Simulation summary

| formula | symmetry | theory | remark | mixing energy relative to In2PSb and Al2PSb in the P-4m2 structure [meV atom⁻¹] |
|---|---|---|---|---|
| AlInPSb | Pmm2, orthorhombic | DFT (LDA) | doubtful: it includes the strain energy of another functional's geometry | 6.796 |